First-principles data

vdW-DF2 predicts that hexafluorobutadiene adsorbed on bare Ni(111) (associative (non-dissociative) adsorption at 1.20 nm⁻²) has a min. d(C–Ni), adsorbate C to surface Ni of 1.96 angstrom.
rev-vdW-DF2 gives CH3CH(O)CH2N(CH2)CH2 adsorption on Ni-terminated δ-Ni2Si(100), axes ordered b < a < c a minimum bond length from adsorbed-species carbon to surface nickel of 2.02 angstrom, a minimum bond length from adsorbed-species oxygen to surface silicon of 1.75 angstrom, a minimum bond length from adsorbed-species oxygen to surface nickel of 2.13 angstrom, a longest intra-adsorbate C-N bond length of 1.46 angstrom, a maximum C–C bond distance in the adsorbate of 1.53 angstrom and a r(C–O) within the adsorbate of 1.44 angstrom.
rev-vdW-DF2 gives CH3C(CH)NH adsorbed on Al/Ni-terminated NiAl(110) a minimum bond length from adsorbed-species carbon to surface nickel of 2.00 angstrom, a minimum bond length from adsorbed-species carbon to surface aluminum of 2.07 angstrom, a minimum bond length from adsorbed-species nitrogen to surface aluminum of 1.90 angstrom, a r(C–H) within the adsorbate of 1.10 angstrom, a maximum C–C bond distance in the adsorbate of 1.50 angstrom and a r(C–N) within the adsorbate of 1.33 angstrom.